- Ca-substituted m-phase HfO2 (P21/c) with a Ca cation fraction of 3.12% and a compensating O-vacancy fraction of 1.56%, epitaxially strained to the (001) plane of the polar phase at +2% biaxial strain, in its own lowest-energy orientation, single Hf31CaO63 SQS: r2SCAN+rVV10 effective coordination number of Ca 5.9, mean bond length of calcium atoms 2.262 Å, effective coordination number of Hf 6.6, mean bond length of hafnium atoms 2.121 Å, effective coordination number of O 3.4, mean bond length of oxygen atoms 2.126 Å
- asymmetric 33.6° grain boundary (-2 -13 5)/(-3 -3 2) (Σ33) in fcc Ag: RPBE (remark: not checked against measurements; sensitive to the k-points) grain boundary energy (γgb) 0.48 J/m²